Computed values

CaCuO2 (space group Cmmm) | r2SCAN | largest spin magnetic moment in an atom-centered sphere: 0.52 μ_B; vs measured: CaCuO2 (P4/mmm): ordered moment 0.51 μB (for Cu)
tetragonal Sr₈Bi₅I (space group I4̄) | r²SCAN+rVV10 | pressure coefficient of the band gap dE_g/dP: 89.2 meV/GPa | calculated dE_g/d ln V: -2.75 eV | calculated hydrostatic deformation potential of the lowest direct gap (dE/d ln V): -2.75 eV | modulus of hydrostatic compression: 30.9 GPa
cubic Ba₄Pa₃VO₁₂ (space group Im3̄m) | r2SCAN | unscreened intraband plasma energy: 0.64 eV | lowest bulk plasmon energy: 0.27 eV | onset of interband transitions: 1.64 eV | photon-energy span of the clear window above the plasmon: 1.37 eV | solar absorptance αs (opaque): 86 % | daylight transmission at 10 nm thickness: 83 %
tetragonal Ta₈Ir (space group I4/mmm) | r2SCAN | mean atomic volume: 17.5 Å^3/atom
orthorhombic Cs₂RbInBi₂ (space group Ibam) | r²SCAN+rVV10 | abs(CQ) for Rb: 17.9 MHz | maximum rubidium nuclear quadrupole resonance (NQR) frequency: 9.52 MHz | main component Vzz of the EFG tensor at In: 0.87 ×10²¹ V/m² | EFG asymmetry parameter η at the In site: 0.69 | abs(CQ) for In: 16.2 MHz | maximum indium nuclear quadrupole resonance (NQR) frequency: 2.59 MHz
tetragonal Ca₂GeSiN₄ (space group I4̄) | r2SCAN | calculated hydrostatic deformation potential of the lowest direct gap (dE/d ln V): -5.27 eV | modulus of hydrostatic compression: 124 GPa
rhombohedral CrAt₃ (space group R3̄) | r²SCAN+rVV10 | NN Cr–At separation: 2.83 Å
cubic La₂Sn₂O₇ (space group Fd3̄m) | HSE06 | calculated minimum direct energy gap: 4.40 eV | calculated band gap including spin-orbit coupling: 4.39 eV | calculated min. direct gap (incl. SOC): 4.39 eV; vs measured: band gap 4.3 eV (pyrochlore)
monoclinic CaLaB₅O₁₀ (space group P2₁/c) | r2SCAN | ΔEf: -2.97 eV per atom
hexagonal Ti₂AuAl₃ (space group P6₃/mmc) | r2SCAN | imaginary part of the interband dielectric function at 0.5 eV: 65 | imaginary part of the interband dielectric function at 0.75 eV: 45 | imaginary part of the interband dielectric function at 1 eV: 30 | imaginary part of the interband dielectric function at 1.25 eV: 24 | imaginary part of the interband dielectric function at 1.5 eV: 25 | imaginary part of the interband dielectric function at 2 eV: 21
La2PdAu3In4 (space group P-4m2) | r2SCAN | volume-normalised absorption cross-section of a small spherical particle in water over 400–700 nm: 22 μm²/μm³ | volume-normalised absorption cross-section of a small spherical particle in water over 700–1350 nm: 6.2 μm²/μm³
tetragonal SrY₂Zn₃ (space group P4/mmm) | r2SCAN | density of states at the Fermi energy: 0.69 per eV per atom
CaRh2In5 (space group Immm) | r2SCAN | volume-normalised absorption cross-section of a small spherical particle in water over 400–700 nm: 21 μm²/μm³ | volume-normalised absorption cross-section of a small spherical particle in water over 700–1350 nm: 5.2 μm²/μm³
hexagonal ZrAg₂ (space group P6/mmm) | r2SCAN | density of states at the Fermi energy: 0.66 per eV per atom
tetragonal Sc₂Rh₄Ir₂C (space group I4/mmm) | r2SCAN | reflectance at 450 nm: 53 % | reflectance at 550 nm: 55 % | reflectance at 633 nm: 53 % | reflectance at 650 nm: 53 %
AgCoSe2 (space group R3m) | r2SCAN | electron effective mass in the ab plane: 0.35 m0 | effective electron mass in the c direction: 0.33 m0
tetragonal Tl₂PdI₄ (space group P4/mmm) | HSE06 | calculated minimum direct energy gap: 1.46 eV | calculated band gap including spin-orbit coupling: 1.06 eV | calculated min. direct gap (incl. SOC): 1.33 eV
tetragonal Hf₂TaSi₂ (space group P4/mbm) | r2SCAN | abs(CQ) for Ta: 247 MHz | maximum tantalum nuclear quadrupole resonance (NQR) frequency: 52.8 MHz | main component Vzz of the EFG tensor at Si: 1.83 ×10²¹ V/m² | EFG asymmetry parameter η at the Si site: 0.47
monoclinic Na₃AsBr₆ (space group P2₁/c) | r²SCAN+rVV10 shifted to the HSE06 gap | long-wavelength refractive index: 2.09 | ε_inf: 4.39 | n(589 nm): 2.21 | double refraction at long wavelengths: 0.014 | 589 nm birefringence: 0.022 | Vd: 12
monoclinic CuAg₅ (space group C2/m) | r2SCAN | ρλ along the worst axis: 9.19 ×10⁻¹⁶ Ω m²
monoclinic Ir₂Al₈Si (space group C2/m), 193Ir Mössbauer spectrum | r2SCAN | Ir isomer shift relative to Ir metal: 0.55 mm/s
orthorhombic La₃BS₆ (space group Cmc2₁) | r2SCAN | mean atomic volume: 24.8 Å^3/atom
tetragonal Li₂AmSiO₄ (space group I4̄2m) | r2SCAN | saturation magnetisation μ_0M_s: 0.91 T
hexagonal KCaLaH₆ (space group P6̄) | r2SCAN | effective mass of holes in the a–b plane: 5.5 m0 | effective hole mass along the crystallographic c axis: 0.72 m0